Calculated properties

Formula	Case	Method	Remark	Log10 of the rate constant in cm³ molecule⁻¹ s⁻¹ (100 °C, high-pressure limit)	Log10 of the rate constant in cm³ molecule⁻¹ s⁻¹ (200 °C, high-pressure limit)	Log10 of the rate constant in cm³ molecule⁻¹ s⁻¹ (300 °C, high-pressure limit)	Log10 of the rate constant in cm³ molecule⁻¹ s⁻¹ (400 °C, high-pressure limit)
the gas-phase abstraction Ni(Me-amd)2 + H → Ni(CH3NC(CH2)NCH3)(Me-amd) + H2	Me-amd: N,N'-dimethylacetamidinate	transition-state theory with Eckart tunneling on PW6B95-D3(BJ)//ωB97X-D3(BJ)	not checked against measurements	-13.6	-13.1	-12.6	-12.3
reaction WOF4(g) + SiH2Cl2(g) → WO(SiHCl2)F3(g) + HF(g)	-	transition-state theory with Eckart tunneling on CCSD(T)//ωB97X-D3(BJ) (ωB97X-V for some structures)	not checked against measurements; its basis overbinds saddles with such heavy atoms, so the barrier is probably too low	-42.7	-36.7	-32.8	-30.0